First-principles data

crystal & symmetry & functional & remark & energy relative to the composition-weighted average of BaCaZnBi$_{2}$ and BaCaZnAs$_{2}$ in their Cmc21 forms [meV atom⁻¹] \\
\hline
BaCaZnBiAs & Cmc2$_{1}$ & HSE & doubtful: it includes the strain energy of another functional's geometry & 23.1 \\